{"formula": "hexagonal BaBiCu", "sg": "P6₃/mmc, no. 194", "case": "Ge replacing Bi (GeBi), 1 of 8 replaced", "xc": "PBEsol+D3(BJ)", "calculated gap between filled and empty levels [eV]": 0.000}
{"formula": "monoclinic Bi₂O₄Sr", "sg": "C2/m, no. 12", "case": "Mg replacing Bi (MgBi) (site 2 of 2), 1 of 8 replaced", "xc": "DD-r2SCANH", "calculated gap between filled and empty levels [eV]": 3.104, "net spin moment of the cell [μB]": 1, "largest spin moment on one atom [μB]": 0.841}
{"formula": "Cd3SSe2", "sg": "P3m1", "case": "Sb substituting for Se (site 4 of 4), 25% Sb", "xc": "SCAN", "calculated gap between filled and empty levels [eV]": 0.000}
{"formula": "orthorhombic GeLa₂S₅", "sg": "Pbam, no. 55", "xc": "GGA-PBEsol", "calculated gap between filled and empty levels [eV]": 0.000}
{"formula": "orthorhombic molybdic oxide (MoO₃)", "sg": "Pnna, no. 52", "case": "neutral interstitial F atom (Fᵢ), simulation box of 32 atoms", "xc": "DD-r2SCANH", "calculated gap between filled and empty levels [eV]": 0.000}
{"formula": "trigonal Hf₂S₃Se", "sg": "P3m1, no. 156", "case": "neutral interstitial H atom (Hᵢ), simulation box of 24 atoms", "xc": "rSCAN", "calculated gap between filled and empty levels [eV]": 0.000}
{"formula": "orthorhombic Al₅GaP₃Sb₃", "sg": "Pmm2, no. 25", "xc": "GGA-PBEsol", "calculated gap between filled and empty levels [eV]": 0.071}
{"formula": "chalcopyrite copper gallium disulfide", "case": "Ti replacing Ga (TiGa), with 25% titanium", "xc": "GGA-PBEsol", "calculated gap between filled and empty levels [eV]": 0.000}